DFT results

| Formula | System | Method | Remark | Result |
|---|---|---|---|---|
| SiHCH3* → SiCH3* + H* on the Si-terminated tetragonal MoSi2(112) surface | - | rev-vdW-DF2 | - | d_TS(Si-H), breaking bond 2.39 Å; TS imaginary mode frequency with a frozen slab (absolute value) 128 cm^-1; net atomic Bader charges summed over the adsorbate in the transition state -0.45 e; ZPE correction to E_a,fwd -0.05 eV |
| loss of one H atom from adsorbed Si2H6 to the surface, forming SiH3SiH2* and H*, on Si-terminated TiSi2 (C54) (111) | - | rev-vdW-DF2 | - | d_TS(Si-H), breaking bond 2.24 Å; TS imaginary mode frequency with a frozen slab (absolute value) 22 cm^-1; net atomic Bader charges summed over the adsorbate in the transition state -0.63 e; ZPE correction to E_a,fwd 0.00 eV |
| SiH3Cl* dissociation to SiH2Cl* and H* on the Ni/Si-terminated NiSi(111) surface with 2.6 preadsorbed Si atoms per nm² | surface cell area 1.16 nm² | rev-vdW-DF2 | - | d_TS(Si-H), breaking bond 1.68 Å; TS imaginary mode frequency with a frozen slab (absolute value) 95 cm^-1; net atomic Bader charges summed over the adsorbate in the transition state -0.06 e; ZPE correction to E_a,fwd -0.03 eV |
| F* + SiH4* → HF* + SiH3* on Ru/Si-terminated CsCl-type RuSi(110) | - | rev-vdW-DF2 | - | d_TS(Si-H), breaking bond 2.30 Å; r(H···F) of the newly forming bond in the transition structure 1.41 Å; TS imaginary mode frequency with a frozen slab (absolute value) 848 cm^-1; net atomic Bader charges summed over the adsorbate in the transition state -0.27 e; ZPE correction to E_a,fwd -0.09 eV |
| reaction SiH4* + I* → SiH3* + HI* on Si-terminated ZrSi2(021) (axes c < a < b) | - | rev-vdW-DF2 | - | d_TS(Si-H), breaking bond 2.07 Å; r(H···I) of the newly forming bond in the transition structure 1.87 Å; TS imaginary mode frequency with a frozen slab (absolute value) 469 cm^-1; net atomic Bader charges summed over the adsorbate in the transition state -0.43 e; ZPE correction to E_a,fwd -0.11 eV |
| the reaction SiHI3* → SiI3* + H* on Ni-terminated δ-Ni2Si(100) (axes b < a < c) | - | rev-vdW-DF2 | it probably has a faster way to split | d_TS(Si-H), breaking bond 2.07 Å; TS imaginary mode frequency with a frozen slab (absolute value) 177 cm^-1; net atomic Bader charges summed over the adsorbate in the transition state -0.04 e; ZPE correction to E_a,fwd -0.03 eV |
| the reaction SiH4* + Cl* → SiH3* + HCl* on Si-terminated MnP-type RhSi(011) (axes b < a < c) | - | rev-vdW-DF2 | - | d_TS(Si-H), breaking bond 1.95 Å; r(H···Cl) of the newly forming bond in the transition structure 1.61 Å; TS imaginary mode frequency with a frozen slab (absolute value) 856 cm^-1; net atomic Bader charges summed over the adsorbate in the transition state -0.31 e; ZPE correction to E_a,fwd -0.11 eV |
| loss of one H atom from adsorbed Si2H6 to the Mo(110) surface, leaving SiH3SiH2* and H*, at a (CH3)3CN precoverage of 2.9 per nm² | surface cell area 1.75 nm² | rev-vdW-DF2 | the saddle is mainly another motion than the bond's breaking | d_TS(Si-H), breaking bond 1.49 Å; TS imaginary mode frequency with a frozen slab (absolute value) 43 cm^-1; net atomic Bader charges summed over the adsorbate in the transition state -0.04 e; ZPE correction to E_a,fwd 0.00 eV |